First-principles data

| formula | space group | theory | result |
|---|---|---|---|
| La2N | R-3m, rhombohedral | r2SCAN+rVV10 | single-crystal elastic constant C11 102 GPa; single-crystal elastic constant C12 32.5 GPa; single-crystal elastic constant C13 20.3 GPa; single-crystal elastic constant C33 86.4 GPa; single-crystal elastic constant C44 5.1 GPa; single-crystal elastic constant C14 -2.8 GPa |
| Ca5Ir19P12 | P-62m | DFT (r2SCAN) | single-crystal elastic constant C11 337 GPa; single-crystal elastic constant C12 195 GPa; single-crystal elastic constant C13 153 GPa; single-crystal elastic constant C33 300 GPa; single-crystal elastic constant C44 80.6 GPa |